First-principles data

Si–N bond-breaking reaction of the SiCN model cluster Si(CH$_{3}$)$_{3}$-NHSiH$_{3}$ with HO$_{2}$⁻ (O–O bond retained) in water, 3 additional explicit H₂O, etchant at 1 mol L⁻¹, alternative pathway (associative) rather than the lowest found
functional: ωB97M-V/C-PCM//B3LYP-D4
remark: this method missed its lab check; ωB97M-V's Si-N barriers are far below those from measured etch rates
Δ‡G at 25 °C (greatest increase from the reactants or any preceding local minimum): 99.3 kJ/mol